* tetragonal CdZn₄SSe₄ (I4̄m2, tetragonal): r2SCAN electron band mass 0.13 m_0
* tetragonal CuGa₃P₂Se₂ (P4̄m2, tetragonal): r2SCAN electron band mass 0.11 m_0
* tetragonal LiCdPO₄ (I4̄, tetragonal): optB88-vdW electron band mass 0.54 m_0
* monoclinic Be₂Mg₂Se₃S (Cm, monoclinic): r2SCAN electron band mass 0.50 m_0
* trigonal Hf₄SnS₆Se₄ (P3m1, trigonal): rVV10 electron band mass 0.58 m_0
* trigonal BaBiPO₆ (P312, trigonal): r2SCAN+D3(BJ)-ATM electron band mass 0.51 m_0
* cubic LiHfRhGe (F4̄3m, cubic): HSE06 electron band mass 0.57 m_0
* monoclinic Li₂Ga₂SeTe₃ (C2, monoclinic): PBEsol (remark: doubtful) electron band mass 0.23 m_0
* InGaAlAs3 (P3m1): r2SCAN+D3(BJ) electron band mass 0.07 m_0
* orthorhombic MgCd₂ZnSTe₃ (Amm2, orthorhombic): r2SCAN electron band mass 0.13 m_0
* BaTeI (Immm): rVV10 electron band mass 0.32 m_0
* orthorhombic InAlO₃ (Pmn2₁, orthorhombic): HLE17 electron band mass 0.45 m_0
* rhombohedral Ga₃AlN₃P (R3m, rhombohedral): HLE17 electron band mass 0.16 m_0
* PdO2 (R-3m): optPBE-vdW electron band mass 0.88 m_0
* BeHgZnSe3 (Imm2): PBEsol electron band mass 0.08 m_0
* orthorhombic HfGeO₄ (Cmmm, orthorhombic): rSCAN electron band mass 0.37 m_0
* AlGeP (P3m1): LAK electron band mass 0.39 m_0
* rhombohedral LiBaSrO₆I (R3, rhombohedral): r2SCAN (remark: doubtful) electron band mass 0.62 m_0
* monoclinic Mg₄ZnCdS₆ (C2/m, monoclinic): vdW-DF2 electron band mass 0.34 m_0
* rhombohedral NaAsTe₂ (R3m, rhombohedral): LDA electron band mass 0.11 m_0
* trigonal GaB₂NP₂ (P3m1, trigonal): PBEsol+D4+SOC (remark: doubtful) electron band mass 0.24 m_0
* monoclinic Ca₄MgZnP₂As₂ (Cm, monoclinic): r2SCAN+D3(BJ) electron band mass 0.36 m_0
* orthorhombic Ac₄N₂O₂BrCl (C222, orthorhombic): r2SCAN electron band mass 0.39 m_0
* MgZnHgO3 (P2/m): LDA electron band mass 0.31 m_0
* orthorhombic Ag₂InF₅ (Immm, orthorhombic): LDA electron band mass 0.45 m_0
* tetragonal Na₂AlGaS₄ (I4̄, tetragonal): PBEsol electron band mass 0.28 m_0
* triclinic ZnCdAl₂Cl₈ (P1, triclinic): r2SCAN+rVV10 electron band mass 0.74 m_0
* orthorhombic Zn₂SiO₄ (Pbam, orthorhombic): optB86b-vdW electron band mass 0.29 m_0
* monoclinic BaCa₂Pb₃S₆ (C2/m, monoclinic): TASK electron band mass 0.42 m_0
* cubic Rb₃VSe₄ (I4̄3m, cubic): LDA electron band mass 0.96 m_0
* orthorhombic Sr₄SbCl₅ (Immm, orthorhombic): r2SCAN electron band mass 0.43 m_0
* trigonal Pb₂CdSe₂Te (P3̄m1, trigonal): PBEsol (remark: doubtful) electron band mass 0.21 m_0